First-principles data

PET-OMAD-S+D3(BJ) (machine-learned potential) gives Be2TeS (space group P-4m2) a cell volume per atom of 17.4 Å^3/atom.
MACE-MPA-0 (machine-learned potential) predicts that Pt3NiGeSi3 (space group Pm) (+2.25% shear strain between [001] and [010]) has a ΔE vs. the undeformed cell of 1.476 meV atom⁻¹ and a shear stress component of 1.404 GPa.
PBE+D3(BJ) gives Ta3MoS5Se3 (space group Cm) a mass density of 7.379 g/cm3, an average distance from each atom to its closest neighbor of 2.475 Å, a lattice parameter along the a axis of 25.11 Å, a lattice parameter b of 3.317 Å, a c-axis length of 5.744 Å and a β angle of the conventional unit cell of 102.9 deg.
DFT-PBE gives HfTiC2 (space group R-3m) a density of electronic states g(E) within roughly 0.2 eV on either side of the Fermi level of 0.150 states/eV per atom and an avg. Fermi velocity v_F of 5.821 10⁵ m/s.